Within PBEsol, tetragonal As2Sc3Zr (P-4m2) (remark: without LO-TO splitting) is found to have an ω_max(Γ) of 300 cm-1. monoclinic Li3PSSe3 (Cm) was studied in HSE06 (remark: without LO-TO splitting), where its ω_max(Γ) equals 528 cm-1. Within r2SCAN, trigonal AlAu2Cu9 (P-3m1) (remark: without LO-TO splitting) is found to have an ω_max(Γ) of 300 cm-1. cubic AuInTi (F-43m) was studied in PBEsol (remark: without LO-TO splitting), where its ω_max(Γ) equals 199 cm-1. Within HSE06, monoclinic CdHg2MgSe4 (Pm) (lattice fixed to that of MgCdHg2S4) (remark: without LO-TO splitting) is found to have an ω_max(Γ) of 337 cm-1. Within PBEsol, tetragonal Al5RhTi (P4/mmm) (remark: without LO-TO splitting) is found to have an ω_max(Γ) of 363 cm-1. Rh4SiP (R-3m) was studied in HSE06 (remark: without LO-TO splitting), where its ω_max(Γ) equals 387 cm-1. trigonal AsGaInP (P3m1) (biaxially strained by +1.6% in the (10-10) plane, cell otherwise fixed) was studied in PET-OMAD-S (machine-learned potential) (remark: without LO-TO splitting), where its ω_max(Γ) equals 334 cm-1.